Simulation summary

tetragonal LaFeCoC2 (space group I-4m2, no. 119)
functional: DFT-r2SCAN
V/N: 12.2 Å³ per atom

monoclinic C15H17NO3 (space group P21, no. 4)
functional: r²SCAN+rVV10
V/N: 8.4 Å³ per atom